Simulation summary

| compound | symmetry | system | functional | result |
|---|---|---|---|---|
| HfPd3Al2 | P-3m1 | In substituting for Pd (next to 7 Al, 1 Hf and 6 Pd), 1 in 18 | SevenNet-0 (machine-learned potential) | substitution energy 1.55 eV |
| Ca5P3H | P63/mcm | neutral Ca vacancy (5-fold site), 36-atom cell, from the pure elements | DFT (PBEsol) | formation energy 3.76 eV |
| Sr2Ag2In | - | (101) film, about 9 Å thick (on the ordered crystal's own axes) | HISS | density of states within about 0.2 eV of the Fermi level 0.516 states/eV per atom |
| monoclinic Ta2Te3 | #12 | 2D form, thickness 1 layer | HSE06+D3(BJ) | theoretical band gap 0.00 eV |
| Pb7SnSe3Te5 | P1 | - | r2SCAN meta-GGA | theoretical widest gap near the Fermi level 0.465 eV; theoretical gap between filled and empty levels 0.465 eV |
| monoclinic Ca2Pd2Bi | #15 | (100) surface plane, 14.6 Å thin film | r2SCAN meta-GGA | surface energy 0.81 J/m2 |
| trigonal MgTa3Fe8 | #156 | - | TASK | density of states within about 0.4 eV of the Fermi level 0.573 states/eV per atom; spin polarisation near the Fermi level 2.65 %; largest spin moment on one atom 2.498 μB |
| monoclinic CsZnAs | #12 | - | PET-OMat-S (machine-learned potential) | shear modulus (Hill average) 7.63 GPa; Young's modulus (Hill average) 19.72 GPa; Poisson's ratio (Hill average) 0.292; longitudinal speed of sound in a polycrystal 2.430 km/s; transverse speed of sound in a polycrystal 1.317 km/s; elastic Debye temperature 134.6 K |